## clean m-HfO2(-111), reacted MeSH (split into CH3S (on Hf) and H (on O)), coverage = 0.76/nm2
r²SCAN on r²SCAN+rVV10 geometries results
remark: other products may be lower
ΔE_vac relative to the adsorbate-free surface: -0.27 eV

## α-cristobalite SiO2(101) slab with single (Q3) silanols at a coverage of 4.9 nm⁻², adsorbed product of the step O-H* + O-AlCl2* → (O)2AlCl* + HCl (earlier: AlCl3 monomer binds at O-H and loses Cl as HCl), coverage = 0.61/nm2
r²SCAN on r²SCAN+rVV10 geometries results
remark: the product may have lower forms
ΔE_vac relative to the adsorbate-free surface: 0.18 eV

## bare Ge(100), with buckled dimers (p(2×2)), intact adsorbed AlMe2(OiPr), coverage 0.78 per nm²
r²SCAN on r²SCAN+rVV10 geometries results
ΔE_vac relative to the adsorbate-free surface: -0.26 eV